- W2CoAl3 in R-3m, -1.5% biaxial strain in the (0001) plane: PBEsol+DMFT maximum PM-phase persistent d-shell moment 0.088 Bohr magnetons, largest instantaneous d-shell magnetic moment 1.339 Bohr magnetons, effective mass enhancement 1.152
- NiRhAl2 in Imm2, #44: PBEsol+DMFT maximum PM-phase persistent d-shell moment 0.106 Bohr magnetons, largest instantaneous d-shell magnetic moment 1.127 Bohr magnetons, effective mass enhancement 1.232
- MnPd5As in P4/mmm, #123: PBEsol+DMFT (remark: not the ground state) maximum PM-phase persistent d-shell moment 4.186 Bohr magnetons, largest instantaneous d-shell magnetic moment 4.255 Bohr magnetons
- HfRh5Ni2 in I4/mmm, #139: PBEsol+DMFT maximum PM-phase persistent d-shell moment 0.230 Bohr magnetons, largest instantaneous d-shell magnetic moment 1.254 Bohr magnetons, effective mass enhancement 1.448
- HfMo2C2 in R-3m, #166: PBEsol+DMFT maximum PM-phase persistent d-shell moment 0.126 Bohr magnetons, largest instantaneous d-shell magnetic moment 1.750 Bohr magnetons, effective mass enhancement 1.099
- CrNi3 in Pmmn, #59: PBEsol+DMFT maximum PM-phase persistent d-shell moment 1.196 Bohr magnetons, largest instantaneous d-shell magnetic moment 2.402 Bohr magnetons, effective mass enhancement 1.951
- MnAl in Pm-3m, +2.4% biaxial strain in the (001) plane, other dimensions held: PBEsol+DMFT maximum PM-phase persistent d-shell moment 2.129 Bohr magnetons, largest instantaneous d-shell magnetic moment 2.679 Bohr magnetons
- Cr2B in Fddd, +1.2% biaxial strain in the (001) plane: PBEsol+DMFT maximum PM-phase persistent d-shell moment 0.217 Bohr magnetons, largest instantaneous d-shell magnetic moment 1.928 Bohr magnetons, effective mass enhancement 1.263
- BiVSe4 in C2/m: PBEsol+DMFT maximum PM-phase persistent d-shell moment 0.706 Bohr magnetons, largest instantaneous d-shell magnetic moment 1.947 Bohr magnetons, effective mass enhancement 1.407
- V4N3 in I4/mmm, #139: PBEsol+DMFT maximum PM-phase persistent d-shell moment 0.323 Bohr magnetons, largest instantaneous d-shell magnetic moment 1.802 Bohr magnetons, effective mass enhancement 1.415
- Cr4N3 in I4/mmm, #139: PBEsol+DMFT maximum PM-phase persistent d-shell moment 3.047 Bohr magnetons, largest instantaneous d-shell magnetic moment 3.315 Bohr magnetons
- Hf2MnRu3 in R-3m, #166: PBEsol+DMFT maximum PM-phase persistent d-shell moment 2.006 Bohr magnetons, largest instantaneous d-shell magnetic moment 2.731 Bohr magnetons
- Sc3RhGaAl2SnGe in Ima2, #46: PBEsol+DMFT maximum PM-phase persistent d-shell moment 0.034 Bohr magnetons, largest instantaneous d-shell magnetic moment 1.155 Bohr magnetons, effective mass enhancement 1.009
- CaTiSeO6 in P312, #149: PBEsol+DMFT maximum PM-phase persistent d-shell moment 0.030 Bohr magnetons, largest instantaneous d-shell magnetic moment 1.144 Bohr magnetons
- Mn2Fe5Pt in P4mm, #99: PBEsol+DMFT maximum PM-phase persistent d-shell moment 3.163 Bohr magnetons, largest instantaneous d-shell magnetic moment 3.421 Bohr magnetons
- CuNb2Se6 in C2/m: PBEsol+DMFT maximum PM-phase persistent d-shell moment 0.104 Bohr magnetons, largest instantaneous d-shell magnetic moment 1.683 Bohr magnetons, effective mass enhancement 1.037
- FeS (ferrous sulfide) in P-6m2, #187, in the unit cell of TiS: PBEsol+DMFT maximum PM-phase persistent d-shell moment 2.619 Bohr magnetons, largest instantaneous d-shell magnetic moment 2.859 Bohr magnetons
- Fe4CoIn2 in R-3m, #166, ε_[0001] = +1.5%, uniaxial: PBEsol+DMFT maximum PM-phase persistent d-shell moment 2.165 Bohr magnetons, largest instantaneous d-shell magnetic moment 2.523 Bohr magnetons
- Mn2FeInN in P4/mmm: PBEsol+DMFT maximum PM-phase persistent d-shell moment 1.893 Bohr magnetons, largest instantaneous d-shell magnetic moment 2.618 Bohr magnetons
- Ba3FeTa2O9 in P-3m1, #164, +3% biaxial strain in (0001), no Poisson relaxation: PBEsol+DMFT maximum PM-phase persistent d-shell moment 3.868 Bohr magnetons, largest instantaneous d-shell magnetic moment 3.888 Bohr magnetons
- NiSe2 (nickel diselenide) in C2/m, #12, +2.4% isotropic strain within the (001) plane: PBEsol+DMFT maximum PM-phase persistent d-shell moment 0.204 Bohr magnetons, largest instantaneous d-shell magnetic moment 1.092 Bohr magnetons, effective mass enhancement 1.306
- ScRu2GeSi in I4mm, #107: PBEsol+DMFT maximum PM-phase persistent d-shell moment 0.069 Bohr magnetons, largest instantaneous d-shell magnetic moment 1.425 Bohr magnetons, effective mass enhancement 1.083
- half-Heusler ErNiSb, +1% isotropic strain within the (110) plane: PBEsol+DMFT maximum PM-phase persistent d-shell moment 0.016 Bohr magnetons, largest instantaneous d-shell magnetic moment 0.952 Bohr magnetons
- Ni3GeSe2 in P63/mmc, on the lattice of Ni3GeTe2: PBEsol+DMFT maximum PM-phase persistent d-shell moment 0.168 Bohr magnetons, largest instantaneous d-shell magnetic moment 1.032 Bohr magnetons, effective mass enhancement 1.469
- AgCu4CoSn2 in Pmm2, #25, -2% isotropic strain within the (010) plane: PBEsol+DMFT maximum PM-phase persistent d-shell moment 0.923 Bohr magnetons, largest instantaneous d-shell magnetic moment 1.553 Bohr magnetons, effective mass enhancement 2.096
- Mo3MnAl2C2 in P3m1, #156: PBEsol+DMFT maximum PM-phase persistent d-shell moment 1.766 Bohr magnetons, largest instantaneous d-shell magnetic moment 2.509 Bohr magnetons
- BaLaMn2S5 in P4/mmm, -1.5% biaxial strain in the (001) plane: PBEsol+DMFT maximum PM-phase persistent d-shell moment 3.804 Bohr magnetons, largest instantaneous d-shell magnetic moment 3.937 Bohr magnetons
- Ni7Cd in Fm-3m, #225: PBEsol+DMFT maximum PM-phase persistent d-shell moment 0.283 Bohr magnetons, largest instantaneous d-shell magnetic moment 1.032 Bohr magnetons, effective mass enhancement 2.273
- L12 TiCo3 in Pm-3m, #221, ε_[111] = +1.5%, uniaxial: PBEsol+DMFT maximum PM-phase persistent d-shell moment 0.343 Bohr magnetons, largest instantaneous d-shell magnetic moment 1.617 Bohr magnetons, effective mass enhancement 1.663
- MgVIr4Ga2 in P4/mmm: PBEsol+DMFT maximum PM-phase persistent d-shell moment 1.127 Bohr magnetons, largest instantaneous d-shell magnetic moment 1.992 Bohr magnetons, effective mass enhancement 1.857
- VSn4S6Se4 in P3m1, #156: PBEsol+DMFT maximum PM-phase persistent d-shell moment 1.396 Bohr magnetons, largest instantaneous d-shell magnetic moment 2.116 Bohr magnetons, effective mass enhancement 2.341
- V3Mn4Si in Pmmm, #47: PBEsol+DMFT maximum PM-phase persistent d-shell moment 0.593 Bohr magnetons, largest instantaneous d-shell magnetic moment 2.108 Bohr magnetons, effective mass enhancement 1.647